DFT results

When Nb3SbC in Cmcm, #63 is calculated with r2SCAN, the E_form is -0.47 eV/atom.

When MgSc2Pb2 in P4/mbm, #127 is calculated with optPBE-vdW, the E_form is -0.26 eV/atom.

When CaMgPt4 in F-43m, #216 is calculated with SevenNet-0 (machine-learned potential), the E_form is -0.78 eV/atom.

When YVIr2Sb2 in Pmn2_1, #31 is calculated with r2SCAN, the E_form is -0.79 eV/atom.

When Ba2PdO2F2 in I4/mmm, #139 is calculated with RPA@r²SCAN, the E_form is -2.73 eV/atom.

We ran AM05 on Ta5Sn in Cmmm, #65 (remark: doubtful: it includes the strain energy of another functional's geometry) and found that its E_form is -0.02 eV/atom.

We ran SevenNet-0 (machine-learned potential) on Ru3Co in Imm2 (remark: doubtful: it relaxed to a cell whose proportions differ from the given one's by over 8%) and found that its E_form is 0.09 eV/atom.

We ran LDA on weberite-type La3NbO7 in Pnma, #62 (remark: doubtful: it includes the strain energy of another functional's geometry) and found that its E_form is -3.70 eV/atom.

We ran HSE06 on V6AgAu in Pm-3 (remark: doubtful: it includes the strain energy of another functional's geometry) and found that its E_form is 0.14 eV/atom.

When FePbGe in Pbcm, #57 is calculated with rSCAN (remark: doubtful: it includes the strain energy of another functional's geometry), the E_form is 0.25 eV/atom.

When Y2Pd12BiP in I4/mmm, #139 is calculated with PBEsol, the E_form is -0.51 eV/atom.

When InAl5SbAs5 in Pmm2, #25 is calculated with PBEsol, the E_form is -0.33 eV/atom.

When Rh3CuAl4 in Pmmm, #47 is calculated with PET-OMat-S (machine-learned potential), the E_form is -0.85 eV/atom.

We ran r2SCAN on Al7P2AsSb4 in R3m and found that its E_form is -0.37 eV/atom.

When Sn2Zr2Se7Te in Pm, #6 is calculated with r²SCAN+D3(BJ), the E_form is -0.90 eV/atom.

When Ti2MoCu in Fm-3m, #225 is calculated with PBEsol, the E_form is -0.12 eV/atom.